Simulation summary

| formula | symmetry | functional | energy separation of the spin-split valence bands [meV] | linear spin-splitting coefficient for holes [eV Å] | conduction-band spin splitting [meV] | CB spin-splitting coefficient α [eV Å] |
|---|---|---|---|---|---|---|
| Bi2GeO5 | Cm | r2SCAN with spin–orbit coupling | 19 | 0.20 | 390 | 1.3 |
| KHg2AlBr4 | P1 | r2SCAN with spin–orbit coupling | 0.00 | 0.08 | 93 | 0.38 |
| Tl4TiS4 | P21/c | r2SCAN with spin–orbit coupling | 0.00 | 0.00 | 0.00 | 0.00 |
| lanthanum diphosphide (LaP₂) | P2₁/c | r2SCAN with spin–orbit coupling | 0.00 | 0.00 | 0.00 | 0.00 |
| Sr₂Sn intermetallic | Pnma | r2SCAN with spin–orbit coupling | 0.00 | 0.00 | 0.00 | 0.00 |
| Mg2Cd2O3(OH)2 | P-3m1 | r2SCAN with spin–orbit coupling | 0.00 | 0.00 | 0.00 | 0.00 |
| CaGa2Se2S2 | Cccm | r2SCAN with spin–orbit coupling | 0.00 | 0.00 | 0.00 | 0.00 |
| lead oxalate (PbC₂O₄) | P1̄ | r2SCAN with spin–orbit coupling | 0.00 | 0.00 | 0.00 | 0.00 |
| Bi₁₄PdBr₁₆ (bismuth palladium bromide) | P1̄ | r2SCAN with spin–orbit coupling | 0.00 | 0.00 | 0.00 | 0.00 |
| syngenite K₂Ca(SO₄)₂·H₂O | - | r2SCAN with spin–orbit coupling | 0.00 | 0.00 | 0.00 | 0.00 |
| ZnSnP₄O₁₂ | C2/c | r2SCAN with spin–orbit coupling | 0.00 | 0.00 | 0.00 | 0.00 |
| C13H13F3N2O4S | P-1 | r2SCAN with spin–orbit coupling | 0.00 | 0.00 | 0.00 | 0.00 |